First-principles data

Formula, Space group, Functional, Result
W9Si, "P4/nmm, #129", r2SCAN, net magnetic moment 0.00 μB per atom
FeInTeO6, "P-42_1m, #113", HSE06, mean altermagnetic splitting in HSE06 0.074 eV
RbPd2F6, "Fd-3m, #227", r2SCAN, volume 17.0 Å³ per atom
Ta4Pt5Ge5, P212121, r2SCAN, calculated band gap 0.00 eV
MgB4O6F2, P41212, HSE06, calculated least direct gap 8.81 eV
Co10Be11Al5, "P4/mmm, #123", r2SCAN, calculated band gap 0.00 eV
Cs2ZnGe4S10, "I-4, #82", HSE06, volume 31.0 Å³ per atom
Ge2WN4, "P6_3/mmc, #194", r2SCAN, density 7.97 g/cm³; cohesive energy 5.34 eV/atom
NiTh5N4, "R3m, #160", r2SCAN, volume 18.5 Å³ per atom
ZrV4As2, "P4_2/mnm, #136", PBEsol, bulk modulus 180 GPa
alpha-B2O3, "P3_121, #152", AFQMC on cohesion (against r2SCAN), correction by AFQMC to the cohesive energy -0.09 eV per atom
Ga10B11, P1, "the learned potential PET-MAD, at its own relaxed structure and not DFT's", "volume in a learned potential, at its own relaxed structure 13.32 Å³ per atom; formation energy in a learned potential, at its own relaxed structures 0.244 eV per atom; energy above rivals in a learned potential, at its own relaxed structures 244 meV per atom"
Ni3RuSb3, "C2/m, #12", r2SCAN+rVV10, net magnetic moment 0.00 μB per atom
CuFeGaGeO6, "Cm, #8", r2SCAN+U+rVV10, gain of a spin spiral over the lowest collinear order 5.0 meV per magnetic atom; twist of the spin spiral 453 ° per nm; period of the spin spiral 8 Å; angle from collinear of the spiral's nearest spins that turn 44 °
Mn2HgSn, "C2/m, #12", r2SCAN+rVV10, formation energy 0.03 eV per atom
BiCrBPTe6, "P1, #1", r2SCAN+rVV10, formation energy -0.19 eV per atom